DFT results

a shorted capacitor of polar (Pca21) Hf0.5Zr0.5O2 (111) between Ru(0001) electrodes (6 cation planes thick, ordered alloy, hcp Ru strained to fit the film, abrupt single-domain model, polarization counted from cubic fluorite, with Al in place of the metal of the electrode's first plane at its top interface, polarized away from the top interface) was studied in TASK on r2SCAN+rVV10 geometries (remark: not checked against measurements), where its ΔΦ_B,n,top relative to the unmodified interface equals -0.66 eV.
a short-circuited W(110)/Hf0.5Zr0.5O2(001)/W(110) capacitor with a polar Pca2_1 film (8 cation layers thick, ordered cation sublattice, bcc W matched to the film's in-plane cell, single-domain model with abrupt interfaces, polarization taken relative to cubic fluorite, Pt-substituted first electrode plane at the top interface, polarization pointing toward that interface) was studied in PBEsol on r2SCAN+rVV10 geometries (remark: not checked against measurements; an electrode reconstructed), where its ΔΦ_B,n,top relative to the unmodified interface equals 1.05 eV.